Simulation summary

rhombohedral Ba2 Lu4 O9 Sr1 (R3) by rVV10 (remark: doubtful: it includes the strain energy of another functional's geometry) => energy of mixing from Ba3Lu4O9 and Sr3Lu4O9 in the R3 structure -10.37 meV/atom